DFT results

r2SCAN+rVV10 shifted to the HSE06 gap run on C15H11IO4 (P-1, no. 2) finished: refractive index at 589 nm (at 30° from a) = 1.76, refractive index at 589 nm (at 35° from b) = 1.95, refractive index at 589 nm (at 48° from c) = 2.04
r2SCAN+U run on Na2CoPdO4 (P2/m) finished: effective density of valence states at 300 K = 8e+19 per cm³, distance to the next valence band of its spin = 1.53 eV, distance to the valence top of the other spin = 1.18 eV
r2SCAN+rVV10 run on Li2Cs3I5 (Imm2, no. 44) finished: mean Bader charge (Cs) = 0.82 e, mean Bader charge (Li) = 0.89 e, mean Bader charge (I) = -0.85 e
DFT-r2SCAN run on InZnPd2 (P4/mmm, no. 123) finished: interband ε2 (0.5 eV) = 60, interband ε2 (0.75 eV) = 17, interband ε2 (1 eV) = 7.4, interband ε2 (1.25 eV) = 4.1, interband ε2 (1.5 eV) = 3.2, interband ε2 (2 eV) = 5.8
r2SCAN+rVV10 run on K2CuRhBr6 (Fm-3m) finished: nearest neighbours (Rh–Br) = 2.51 Å, nearest neighbours (Cu–Br) = 2.58 Å, nearest neighbours (K–Br) = 3.60 Å
r2SCAN+rVV10 run on MoNCl3 (P-1, no. 2) finished: mean Bader charge (Mo) = 2.24 e, mean Bader charge (N) = -0.88 e, mean Bader charge (Cl) = -0.45 e
DFT-r2SCAN run on FeMoV2 (P4/mmm, no. 123) finished: volume = 13.5 Å³/atom
DFT-r2SCAN run on LaAu3Si2 (C2/m) finished: electrons per atom (filled shells, La 5d) = 2.2, band centre from the Fermi level (filled shells, La 5d) = -2.84 eV, electrons per atom (filled shells, La 4f) = 0.2, band centre from the Fermi level (filled shells, La 4f) = -2.17 eV, electrons per atom (filled shells, Au 5d) = 9.6, band centre from the Fermi level (filled shells, Au 5d) = -5.12 eV